Calculated properties

SiF3 on Si-terminated tetragonal MoSi2(112) was studied in rev-vdW-DF2, where its q_Bader(ads) equals -0.31 e, its work function change upon adsorption at one adsorbate per 1.24 nm² equals 0.56 eV and its ω_max of the adsorbate (harmonic) equals 896 cm⁻¹.
CH2C(O)NC adsorbed on Ru(10-15) was studied in rev-vdW-DF2, where its q_Bader(ads) equals -1.13 e, its work function change upon adsorption at one adsorbate per 1.35 nm² equals 0.03 eV and its ω_max of the adsorbate (harmonic) equals 3132 cm⁻¹.
Within rev-vdW-DF2, ScCl* on Al/Sc-terminated Al3Sc(111) precovered with 13.8 Al*/nm² (lateral cell area: 1.16 nm²) is found to have a q_Bader(ads) of 0.75 e, a work-function difference between the surface with and without the adsorbate of 0.54 eV and an ω_max of the adsorbate (harmonic) of 420 cm⁻¹.
Cu(acac)2 adsorbed on Al-terminated θ-CuAl2(001) precovered with 2.7 CH3CH(CH2)CH3 per nm² (1.83 nm² cell, acac: acetylacetonate) was studied in rev-vdW-DF2 (remark: the surface itself rearranges; it may split as it lands; the search may have missed a lower arrangement of the layer), where its q_Bader(ads) equals -3.50 e, its work-function difference between the surface with and without the adsorbate equals -0.45 eV and its ω_max of the adsorbate (harmonic) equals 3083 cm⁻¹.
Within r2SCAN+rVV10, Ta(NMe2)5 adsorbed on bare Si(100), with buckled dimers (p(2×2)) (coverage 0.85 per nm², intact) (remark: partly dissociated, with a bond stretched by over 18%; at best metastable, as a reacted form is lower in r2SCAN+rVV10) is found to have a total Bader charge summed over the adsorbate atoms, net of nuclear charge of -0.21 e and a vacuum level shift upon adsorption of -2.88 eV.
Within rev-vdW-DF2, incoming Cl atom adsorbed on Mo(110) with 14.3 Si per nm² already on the surface (lateral cell area: 1.12 nm²) is found to have a q_Bader(ads) of -0.73 e, a work-function difference between the surface with and without the adsorbate of -0.02 eV and an ω_max of the adsorbate (harmonic) of 311 cm⁻¹.
Within r2SCAN+rVV10, WCl5 adsorbed on bare RuAl(110) (coverage 1.00 per nm², intact) (remark: at best metastable, as a reacted form is lower in r2SCAN+rVV10) is found to have a total Bader charge summed over the adsorbate atoms, net of nuclear charge of -1.21 e, a ΔΦ_ads of 0.89 eV and a size of the Hirshfeld-partitioned spin moment on the adsorbed species of 1.23 μ_B.
SiCl4 adsorbed on fluorinated anatase TiO2(001), with 4.7 terminal F per nm² (coverage 0.78 per nm², intact) was studied in r2SCAN+rVV10 (remark: the real surface's reconstruction is left out), where its total Bader charge summed over the adsorbate atoms, net of nuclear charge equals 0.26 e and its vacuum level shift upon adsorption equals -0.08 eV.
Within rev-vdW-DF2, C2H4 on Ir(111) with 3.9 preadsorbed CH3C per nm² (lateral cell area: 1.03 nm²) is found to have a q_Bader(ads) of -0.18 e, a work-function difference between the surface with and without the adsorbate of -0.13 eV and an ω_max of the adsorbate (harmonic) of 3024 cm⁻¹.
Within rev-vdW-DF2, AlFI adsorbed on Al-terminated γ-TiAl(110) is found to have a q_Bader(ads) of -0.78 e, a work function change upon adsorption at one adsorbate per 1.37 nm² of 0.33 eV and an ω_max of the adsorbate (harmonic) of 480 cm⁻¹.
Within r2SCAN+rVV10, AlCl3 on hydroxyl-covered monoclinic HfO2 (-111) with μ1-OH, bridging OH and H2O densities of 2.3, 2.3 and 2.3 nm⁻², respectively (molecular adsorption, coverage 0.76 nm⁻²) (remark: a bond of the surface opens) is found to have a total Bader charge summed over the adsorbate atoms, net of nuclear charge of 0.11 e and a vacuum level shift upon adsorption of 0.83 eV.
HfCp(NMe2)3 adsorbed on α-cristobalite SiO2(101) with 4.9 single silanols per nm² (coverage 0.61 per nm², intact) was studied in r2SCAN+rVV10, where its total Bader charge summed over the adsorbate atoms, net of nuclear charge equals 0.15 e and its vacuum level shift upon adsorption equals -0.93 eV.
Within rev-vdW-DF2, Ta(cyclo[CCHCHCHCH]) adsorbed on Si-terminated TaSi2(10-12) is found to have a q_Bader(ads) of -0.04 e, a work function change upon adsorption at one adsorbate per 1.53 nm² of -0.53 eV and an ω_max of the adsorbate (harmonic) of 3146 cm⁻¹.
Al(CH3)3Cl adsorbed on Rh(211) was studied in rev-vdW-DF2 (remark: a pose with a barely broken bond is lower; some starts fell apart, so it may be short-lived), where its q_Bader(ads) equals -0.30 e, its work function change upon adsorption at one adsorbate per 1.07 nm² equals -0.19 eV and its ω_max of the adsorbate (harmonic) equals 3066 cm⁻¹.
Within r2SCAN+rVV10, acetone adsorbed on bare Cu(111) (coverage 1.14 per nm², intact) is found to have a total Bader charge summed over the adsorbate atoms, net of nuclear charge of -0.01 e and a ΔΦ_ads of -1.60 eV.
Within r2SCAN+rVV10, Ru(EtCp)2 adsorbed on bare monoclinic WO3(001) (molecular adsorption, coverage 0.92 nm⁻²) (remark: the gap nearly closes, so it's sensitive to the cell and method) is found to have a total Bader charge summed over the adsorbate atoms, net of nuclear charge of 0.38 e, a vacuum level shift upon adsorption of -1.46 eV and a size of the Hirshfeld-partitioned spin moment on the adsorbed species of 0.34 μ_B.
Within rev-vdW-DF2, CH3C(O)CC(CH3)O adsorbed on Ru/Si-terminated CsCl-type RuSi(110) is found to have a q_Bader(ads) of -1.30 e, a work function change upon adsorption at one adsorbate per 0.97 nm² of -1.17 eV and an ω_max of the adsorbate (harmonic) of 3088 cm⁻¹.
Ta(NtBu)(NEt2)3 adsorbed on β-Si3N4(0001) with 6.0 NH2 and 6.0 NH per nm² (coverage 0.67 per nm², intact) was studied in r2SCAN+rVV10, where its total Bader charge summed over the adsorbate atoms, net of nuclear charge equals -0.01 e and its vacuum level shift upon adsorption equals -0.06 eV.
atomic Co adsorbed on Co/Si-terminated CoSi(100) precovered with 12.8 Si per nm² (lateral cell area: 1.56 nm²) was studied in rev-vdW-DF2 (remark: the surface itself rearranges; the layer rearranges into a higher form than its reference, and a lower one may exist), where its q_Bader(ads) equals -0.53 e, its work-function difference between the surface with and without the adsorbate equals 0.08 eV and its ω_max of the adsorbate (harmonic) equals 254 cm⁻¹.
Within rev-vdW-DF2, Al(CH3)2ClI adsorbed on Al-terminated Al3Ti(110) is found to have a q_Bader(ads) of -0.85 e, a work function change upon adsorption at one adsorbate per 1.4 nm² of 0.22 eV and an ω_max of the adsorbate (harmonic) of 3016 cm⁻¹.
ClF3 on a Ge(100)-(2×1) slab whose dimer atoms each carry one Cl (molecular adsorption, coverage 0.78 nm⁻²) was studied in r2SCAN+rVV10 (remark: at best metastable, as a reacted form is lower in r2SCAN+rVV10), where its total Bader charge summed over the adsorbate atoms, net of nuclear charge equals -0.17 e and its vacuum level shift upon adsorption equals -0.03 eV.
SbCl3 adsorbed on hydroxylated α-Al2O3(0001), with 15.3 bridging OH per nm² (coverage 0.73 per nm², intact) was studied in r2SCAN+rVV10, where its total Bader charge summed over the adsorbate atoms, net of nuclear charge equals -0.02 e and its vacuum level shift upon adsorption equals 1.24 eV.
Within r2SCAN+rVV10, the BCl3 + clean bixbyite In2O3(111) system (molecular adsorption, coverage 0.56 nm⁻²) (remark: at best metastable, as a reacted form is lower in r2SCAN+rVV10) is found to have a total Bader charge summed over the adsorbate atoms, net of nuclear charge of 0.12 e and a vacuum level shift upon adsorption of 0.37 eV.
Within rev-vdW-DF2, atomic B adsorbed on Al/Co-terminated CoAl(110) is found to have a q_Bader(ads) of -0.57 e, a work function change upon adsorption at one adsorbate per 0.91 nm² of 0.04 eV and an ω_max of the adsorbate (harmonic) of 603 cm⁻¹.